Within WC, HfTaNbCu in F-43m is found to have an average DOS within approximately ±0.2 eV of the Fermi level of 0.823 states/eV per atom and a ⟨v_F⟩ of 3.609 10⁵ m/s.

Within SevenNet-0 (machine-learned potential), LaCoSi2 in Cmcm is found to have a formation energy of -0.8 eV per atom.

Within r2SCAN, MnPd2In in Fm-3m (+1.5% biaxial strain in the (001) plane) is found to have a cell volume per atom of 16 Å³ per atom.

Ti2Ag4Ni2B in I4/mmm was studied in HSE06, where its cell volume per atom equals 15 Å³ per atom.

cubic double perovskite Sr2AlTaO6 (uniaxially strained by +2.4% along [001]) was studied in ωB97X, where its calculated minimum direct band gap equals 10.31 eV, its ΔE vs. the undeformed cell equals 4.253 meV per atom and its uniaxial stress (+ tensile, − compressive) equals 4.765 GPa.

Within HSE06, Ta3Cr in P4/mmm (-1% biaxial strain in the (100) plane) is found to have a calculated bandgap of 0.0 eV.

Ca2Co4Si2GeSb in Amm2 was studied in PBEsol, where its K_0 equals 109 GPa.

Within HSE06+D3, Sb2S2Se in R-3m (-2.25% biaxial strain in the (0001) plane) is found to have a softest optical mode frequency at q = 0 (negative if unstable) of 57.58 cm-1.